Q: What does DFT-HSE06 give for Na2CaHfTe4 [P2/m]?
A: The frequency of the lowest Γ-point optical mode (negative values denote imaginary frequencies) is 47.33 cm-1.

Task: estimate the DFT-r2SCAN result for LiCd₂GaS₄ [I4̄2m] (biaxial ε_∥ = -3%, (001) plane).
Answer: frequency of the lowest Γ-point optical mode (negative values denote imaginary frequencies) 68.20 cm-1

Task: estimate the DFT-r2SCAN result for LiRuF6 [P312] (+2.4% biaxial strain in the (0001) plane).
Answer: frequency of the lowest Γ-point optical mode (negative values denote imaginary frequencies) 125.0 cm-1

Task: estimate the DFT-r2SCAN result for CsLaTl₂I₆ [R3] (using the RbLaTl₂I₆ cell parameters).
Answer: frequency of the lowest Γ-point optical mode (negative values denote imaginary frequencies) 20.98 cm-1

Task: estimate the DFT-PBEsol result for ZnSiN₂ [P3m1] (+1.5% strain along [112̄0], no Poisson relaxation).
Answer: frequency of the lowest Γ-point optical mode (negative values denote imaginary frequencies) 163.0 cm-1

Q: What does DFT-PBEsol give for WPd2 [Immm] (+3% biaxial strain in the (001) plane)?
A: The frequency of the lowest Γ-point optical mode (negative values denote imaginary frequencies) is 101.6 cm-1.

Task: estimate the DFT-PBEsol result for super-Cmcm InSb ([100] axis strained uniaxially by +1.2%).
Answer: frequency of the lowest Γ-point optical mode (negative values denote imaginary frequencies) 17.29 cm-1

Q: What does DFT-PBEsol give for Cd₅Se₃Te₂ [R3m] (+1.5% strain along [0001], no Poisson relaxation)?
A: The frequency of the lowest Γ-point optical mode (negative values denote imaginary frequencies) is 21.56 cm-1.

Q: What does PET-OMat-S (machine-learned potential) give for CdO [Fm-3m] (-2.4% uniaxial strain along [001], other dimensions held)?
A: The frequency of the lowest Γ-point optical mode (negative values denote imaginary frequencies) is 229.2 cm-1.

Q: What does DFT-HSE06 give for Pb₃Nb₂O₈ [R3̄m]?
A: The frequency of the lowest Γ-point optical mode (negative values denote imaginary frequencies) is -48.30 cm-1.

Q: What does r2SCAN+D3(BJ) give for Li₂H₄O₂BrI [Pmm2] ([001] axis strained uniaxially by -1%)?
A: The frequency of the lowest Γ-point optical mode (negative values denote imaginary frequencies) is 45.19 cm-1, the average ε_∞ is 3.031 and the zero-frequency electronic refractive index (directional average) is 1.741.

Task: estimate the SevenNet-0 (machine-learned potential) result for MgCdBe₄Te₆ [P3m1].
Answer: frequency of the lowest Γ-point optical mode (negative values denote imaginary frequencies) 20.34 cm-1